- Cs2Y2Hg2Se5S (Amm2, no. 38): WC (remark: doubtful: it includes the strain energy of another functional's geometry) formation energy referenced to the Cmcm phases of CsYHgSe3 and CsYHgS3 0.306 meV/atom
- Cs2Y2Hg2SeS5 (Amm2): MS2 (remark: doubtful: it includes the strain energy of another functional's geometry) formation energy referenced to the Cmcm phases of CsYHgSe3 and CsYHgS3 3.981 meV/atom